{"compound": "vacuum-separated HfO2 (-111) slab containing 6 cation layers and constructed from the monoclinic structure (space group P21/c)", "system": "with 2 H2O taken up on each face, doped with 1 La for Hf and 1 interstitial H per 44 Å² cell, dopants in the outermost cation layer", "method": "LDA on r2SCAN+rVV10 geometries", "remark": "the same calculation in r2SCAN+rVV10 missed its lab check", "segregation energy, E(La at site) − E(La at slab centre) [eV per La]": -1.509}
{"compound": "slab model of the orthorhombic Pca21 ZrO2 (001) surface (free-standing, 6 cation layers)", "system": "Ps ∥ c, 1×2, 2 OH⁻ added on the face the polarization points toward and 2 H⁺ on the opposite face, 1 La for Zr with 1 F for O per 53 Å² cell, dopants in the first cation layer at the face the polarization points toward", "method": "r2SCAN on r2SCAN+rVV10 geometries", "remark": "the same calculation in r2SCAN+rVV10 missed its lab check; includes a rearrangement of a face with the dopants in the middle", "segregation energy, E(La at site) − E(La at slab centre) [eV per La]": -1.263}
{"compound": "unsupported 6-cation-layer slab model of the rutile (P42/mnm) TiO2 (110) surface", "system": "dopants in the second cation layer: 2 La for Ti and 1 O vacancy in a bare 2×1 cell of 38 Å²", "method": "r2SCAN on r2SCAN+rVV10 geometries", "remark": "the same calculation in r2SCAN+rVV10 missed its lab check", "segregation energy, E(La at site) − E(La at slab centre) [eV per La]": -0.092}
{"compound": "antipolar Pbca Hf0.5Zr0.5O2 (001) slab in vacuum (6 cation layers)", "system": "indexed on a 10.0 × 5.2 × 5.1 Å cell, Hf and Zr in alternate planes, bare, doped with 1 La for Hf and 1 interstitial H per 53 Å² cell, dopants in the second cation layer", "method": "PBEsol on r2SCAN+rVV10 geometries", "remark": "the same calculation in r2SCAN+rVV10 missed its lab check; includes a rearrangement of a face with the dopants in the middle", "segregation energy, E(La at site) − E(La at slab centre) [eV per La]": -1.046}